| crystal | symmetry | functional | formation energy [eV/atom] |
|---|---|---|---|
| Ti₁₅SiO₃₂ | P1, no. 1 | r2SCAN+U | -3.27 |
| TaPd12Al3 | P4/mmm | r²SCAN | -0.61 |